First-principles data

r²SCAN run on bulk AlAs (F-43m) in which 3.12% of the aluminum sites are occupied by zinc (impurity density 6.8×10²⁰ cm⁻³), neutral dopants on a regular lattice, r2SCAN cell of the dopant-free crystal, SOC off (remark: the same calculation in HSE06 missed its lab check) finished: computed change in Eg with doping (host-like valence edge to host-like conduction edge) = -0.045 eV
HSE06 on r2SCAN geometries run on SiGe (space group F-43m) doped with O to 1.5×10²¹ cm⁻³ (6.25% substitution of Si), ordered alloy, periodic array of neutral dopants, at the undoped r2SCAN lattice, site symmetry mm2, no spin-orbit coupling (remark: not checked against measurements; the host is distorted throughout the cell; another form is close in energy, and other methods may prefer it; other states lie between the host-like edges) finished: computed change in Eg with doping (host-like valence edge to host-like conduction edge) = 0.502 eV, computed HOMO–LUMO gap of the doped supercell over the sampled k-points = 0.538 eV
LAK on r2SCAN geometries run on bulk InAs (F-43m) in which 3.12% of the arsenic sites are occupied by phosphorus (impurity density 5.6×10²⁰ cm⁻³), neutral dopant repeated periodically, cell clamped at the dopant-free r2SCAN+rVV10 lattice, SO coupling ignored (remark: the same calculation in HSE06 missed its lab check) finished: computed change in Eg with doping (host-like valence edge to host-like conduction edge) = 0.009 eV
TASK on r2SCAN geometries run on InP (F-43m) with Tl on 3.12% of the In sites (6.1×10²⁰ cm⁻³), periodic array of neutral dopants, at the undoped r2SCAN+rVV10 lattice, no spin-orbit coupling (remark: the same calculation in HSE06 missed its lab check) finished: computed change in Eg with doping (host-like valence edge to host-like conduction edge) = -0.110 eV
TASK on r2SCAN geometries run on InAs (space group F-43m) doped with N to 1.1×10²¹ cm⁻³ (6.25% substitution of As), neutral dopant repeated periodically, cell clamped at the dopant-free r2SCAN+rVV10 lattice, SO coupling ignored (remark: the same calculation in HSE06 missed its lab check) finished: computed change in Eg with doping (host-like valence edge to host-like conduction edge) = -0.503 eV
HSE06 on r2SCAN geometries run on In:CdS in the wurtzite (P6₃mc) structure at [In] = 5.5×10²⁰ cm⁻³, i.e. 2.78% of the Cd sites, neutral dopant repeated periodically, cell clamped at the dopant-free r2SCAN+rVV10 lattice, SO coupling ignored (remark: this method missed its lab check) finished: computed change in Eg with doping (host-like valence edge to host-like conduction edge) = -0.122 eV
HSE06 on r2SCAN geometries run on BP (F-43m) with S on 6.25% of the P sites (2.7×10²¹ cm⁻³), periodic array of neutral dopants, at the undoped r2SCAN lattice, no spin-orbit coupling (remark: this method missed its lab check) finished: computed change in Eg with doping (host-like valence edge to host-like conduction edge) = -0.033 eV
HSE06 on r2SCAN geometries run on BP (space group F-43m) doped with Ge to 2.7×10²¹ cm⁻³ (6.25% substitution of B), neutral dopants on a regular lattice, r2SCAN cell of the dopant-free crystal, SOC off (remark: this method missed its lab check) finished: computed change in Eg with doping (host-like valence edge to host-like conduction edge) = -0.249 eV
LAK on r2SCAN+rVV10 geometries run on γ-InSe (R3m) with As on 6.25% of the Se sites (1.1×10²¹ cm⁻³), bulk layered crystal, periodic array of neutral dopants, site beside 3 In (in its layer's lower half, along z), at the undoped r2SCAN+rVV10 lattice, site symmetry 3m, no spin-orbit coupling (remark: the same calculation in HSE06 missed its lab check; another form is close in energy, and other methods may prefer it) finished: computed change in Eg with doping (host-like valence edge to host-like conduction edge) = -0.155 eV
LAK on r2SCAN geometries run on rutile GeO2 (P42/mnm) with Mo on 2.08% of the Ge sites (7.5×10²⁰ cm⁻³), periodic array of neutral dopants, at the undoped r2SCAN lattice, no spin-orbit coupling (remark: not checked against measurements; other states lie between the host-like edges) finished: computed change in Eg with doping (host-like valence edge to host-like conduction edge) = 0.107 eV
r²SCAN run on cubic BN (F-43m) containing 2.7×10²¹ cm⁻³ substitutional Si on B sites (3.12% site fraction), neutral dopants on a regular lattice, r2SCAN cell of the dopant-free crystal, SOC off (remark: the same calculation in HSE06 missed its lab check) finished: computed change in Eg with doping (host-like valence edge to host-like conduction edge) = -0.183 eV
r²SCAN run on AlP (F-43m) with O on 1.56% of the P sites (3.8×10²⁰ cm⁻³), periodic array of neutral dopants, at the undoped r2SCAN lattice, site symmetry 3m, no spin-orbit coupling (remark: not checked against measurements; other states lie between the host-like edges) finished: computed change in Eg with doping (host-like valence edge to host-like conduction edge) = 0.018 eV
HSE06 on r2SCAN geometries run on bulk SiGe (F-43m) in which 3.12% of the germanium sites are occupied by vanadium (impurity density 7.3×10²⁰ cm⁻³), ordered alloy, neutral dopants in a periodic supercell, undoped r2SCAN lattice parameters, without SOC (remark: this method missed its lab check) finished: computed change in Eg with doping (host-like valence edge to host-like conduction edge) = 0.085 eV
TASK on r2SCAN geometries run on Zn2SnO4 (P4122) with Ta on 6.25% of the Sn sites (7.7×10²⁰ cm⁻³), periodic array of neutral dopants, at the undoped r2SCAN lattice, no spin-orbit coupling (remark: the same calculation in HSE06 missed its lab check) finished: computed change in Eg with doping (host-like valence edge to host-like conduction edge) = 0.051 eV
TASK on r2SCAN+rVV10 geometries run on Cl-doped 2H-MoS₂ (P63/mmc) with 1.56% of S sites substituted (5.8×10²⁰ cm⁻³), bulk van der Waals crystal, ordered neutral dopants, lattice fixed at undoped-host r2SCAN+rVV10 values, m (Cs) site, without spin-orbit coupling (remark: not checked against measurements; another form is close in energy, and other methods may prefer it; other states lie between the host-like edges; the band edge that is followed isn't the host's outermost in this method) finished: computed change in Eg with doping (host-like valence edge to host-like conduction edge) = 0.002 eV
TASK on r2SCAN geometries run on GaN (space group P63mc) doped with 2.7×10²¹ cm⁻³ Al (6.25% of the Ga sublattice), neutral dopants on a regular lattice, r2SCAN cell of the dopant-free crystal, SOC off (remark: the same calculation in HSE06 missed its lab check) finished: computed change in Eg with doping (host-like valence edge to host-like conduction edge) = 0.111 eV
HSE06 on r2SCAN geometries run on BAs (F-43m) with Mg on 1.56% of the B sites (5.7×10²⁰ cm⁻³), periodic array of neutral dopants, at the undoped r2SCAN lattice, no spin-orbit coupling (remark: this method missed its lab check) finished: computed change in Eg with doping (host-like valence edge to host-like conduction edge) = -0.183 eV
r²SCAN run on SiC (polytype 3C, space group F-43m, dopant Se, C-site dopant occupancy 6.25%, concentration 3.0×10²¹ cm⁻³), neutral dopants on a regular lattice, r2SCAN cell of the dopant-free crystal, SOC off (remark: the same calculation in HSE06 missed its lab check) finished: computed change in Eg with doping (host-like valence edge to host-like conduction edge) = -0.183 eV
r²SCAN run on anatase TiO2 (I41/amd) with Si on 1.56% of the Ti sites (4.6×10²⁰ cm⁻³), periodic array of neutral dopants, at the undoped r2SCAN lattice, no spin-orbit coupling (remark: the same calculation in HSE06 missed its lab check; other states lie between the host-like edges) finished: computed change in Eg with doping (host-like valence edge to host-like conduction edge) = 0.008 eV
HSE06 on r2SCAN geometries run on 3C-SiC (F-43m) with Pb on 1.56% of the C sites (7.6×10²⁰ cm⁻³), periodic array of neutral dopants, at the undoped r2SCAN lattice, no spin-orbit coupling (remark: this method missed its lab check; other states lie between the host-like edges) finished: computed change in Eg with doping (host-like valence edge to host-like conduction edge) = 0.102 eV
r²SCAN run on Zn₂SnO₄ (P₄₁₂₂) doped to 3.1×10²¹ cm⁻³ with Mo on the Sn sublattice (25% of sites), neutral dopants on a regular lattice, r2SCAN cell of the dopant-free crystal, SOC off (remark: not checked against measurements; other states lie between the host-like edges) finished: computed change in Eg with doping (host-like valence edge to host-like conduction edge) = 0.319 eV
r²SCAN run on bulk InSb (F-43m) in which 6.25% of the antimony sites are occupied by nitrogen (impurity density 9.0×10²⁰ cm⁻³), neutral dopant repeated periodically, cell clamped at the dopant-free r2SCAN+rVV10 lattice, SO coupling ignored (remark: the same calculation in HSE06 missed its lab check; the doped cell's gap is inverted; the doped cell is a semimetal) finished: computed change in Eg with doping (host-like valence edge to host-like conduction edge) = -0.712 eV
r²SCAN run on cubic SrTiO₃ (Pm-3m) containing 2.1×10²¹ cm⁻³ substitutional Ta on Ti sites (12.5% site fraction), neutral dopants on a regular lattice, r2SCAN cell of the dopant-free crystal, SOC off (remark: the same calculation in HSE06 missed its lab check; forms that distort the whole host were lower) finished: computed change in Eg with doping (host-like valence edge to host-like conduction edge) = 0.249 eV
HSE06 on r2SCAN geometries run on sulfur-doped 4H-SiC (P6_3mc) containing 1.3×10²¹ cm⁻³ of substitutional S_Si (2.78% of that sublattice), periodic array of neutral dopants, hexagonal site beside 4 C, at the undoped r2SCAN lattice, site symmetry m, no SOC (remark: not checked against measurements; another form is close in energy, and other methods may prefer it; other states lie between the host-like edges) finished: computed change in Eg with doping (host-like valence edge to host-like conduction edge) = -0.024 eV, computed HOMO–LUMO gap of the doped supercell over the sampled k-points = 1.522 eV
r²SCAN run on bulk AlAs (F-43m) in which 3.12% of the arsenic sites are occupied by sulfur (impurity density 6.8×10²⁰ cm⁻³), neutral dopants on a regular lattice, r2SCAN cell of the dopant-free crystal, SOC off (remark: the same calculation in HSE06 missed its lab check) finished: computed change in Eg with doping (host-like valence edge to host-like conduction edge) = 0.009 eV
LAK on r2SCAN geometries run on MgZnO2 (Pmc21) with Al on 12.5% of the Mg sites (2.6×10²¹ cm⁻³), ordered alloy, periodic array of neutral dopants, at the undoped r2SCAN lattice, no spin-orbit coupling (remark: the same calculation in HSE06 missed its lab check) finished: computed change in Eg with doping (host-like valence edge to host-like conduction edge) = -0.053 eV
TASK on r2SCAN geometries run on bulk InSb (F-43m) in which 1.56% of the antimony sites are occupied by tellurium (impurity density 2.3×10²⁰ cm⁻³), neutral dopant repeated periodically, cell clamped at the dopant-free r2SCAN+rVV10 lattice, SO coupling ignored (remark: the same calculation in HSE06 missed its lab check) finished: computed change in Eg with doping (host-like valence edge to host-like conduction edge) = -0.008 eV
TASK on r2SCAN geometries run on Sb-substituted GaN (P63mc, N-site dopant fraction 1.39%, dopant density 6.1×10²⁰ cm⁻³), neutral dopants on a regular lattice, r2SCAN cell of the dopant-free crystal, SOC off (remark: the same calculation in HSE06 missed its lab check; other states lie between the host-like edges) finished: computed change in Eg with doping (host-like valence edge to host-like conduction edge) = 0.127 eV